amorphous SiO2 with 4.1 OH per nm², reaction O-H* + Ru(cymene)(chd) → O-Ru(chd)(cymene·H)* (Ru(cymene)(chd) = (1,3-cyclohexadiene)(p-cymene)ruthenium) at a full inhibitor layer of acetic acid (bound by AcOH + OH* → C2H3O2* + H2O; 3.4 per nm²), less one molecule per cell,, 1.45 nm² cell, gas at 10 Pa
functional: transition-state theory on rev-vdW-DF2//r2SCAN+rVV10
remark: not checked against measurements; an unconfirmed saddle; one patch of a glass that a learned potential made; the slab has a lower form; with estimated vibrations
log10 of the rate constant of the reaction from the adsorbed state in s⁻¹ (250 °C): -6.0